Simulation summary

Formula & Space group & System & Method & Largest on-site spin moment [μ_B] \\
\hline
TiHfNi2O6 & R3 & - & LDA+U & 1.719 \\
Cr2F3Cl3 & R3 & two-dimensional crystal, 1 layer thick & rev-vdW-DF2 & 2.836 \\